Computed values

Crystal & Case & Method & Result \\
\hline
INT2 for Ga–O bond cleavage in Ga(OH)F(H$_{2}$O)-OGa(OH)$_{2}$(H$_{2}$O) (Ga$_{2}$O$_{3}$ cluster model) by aqueous HF$_{2}$⁻ & 3 further explicit waters, etchant at 1 mol/L, a path on which the metal first binds the new group; at this point: with the bond whole and a new group other than water on the metal & B3LYP-D4/C-PCM & Ga–O(leaving group) distance 2.023 Å \\
the second intermediate in the aqueous cleavage of the Ga-O bond of Ga(OH)2(H2O)-OIn(OH)2(H2O) (a cluster model of an oxide of In, Ga, Zn or Sn, such as IGZO or ITO) by HF2⁻ & 3 further explicit waters, etchant at 1 mol/L, a path on which the metal first binds the new group; at this point: with the bond whole and a new group other than water on the metal & B3LYP-D4/C-PCM & Ga–O(leaving group) distance 1.943 Å \\
first transition state in the aqueous cleavage of the Ga-O bond of Ga(OH)2(H2O)-OGa(OH)2(H2O) (a cluster model of Ga2O3) by oxalic acid & 3 further explicit waters, etchant at 1 mol/L, a path on which the metal first binds the new group; at this point: Ga-O forms & B3LYP-D4/C-PCM & Ga–O(leaving group) distance 1.899 Å; imaginary-mode frequency ν$_{i}$ (magnitude) 51 cm-1; gallium–oxygen separation along the forming bond 3.230 Å; bond angle between the attacking and departing groups 79 ° \\
gaseous GaO2⁻ & singlet, anion of: gallium dioxide & ωB97X-D3(BJ) & central atom–ligand distance d(Ga–O) 1.683 Å; angle O-Ga-O 180 ° \\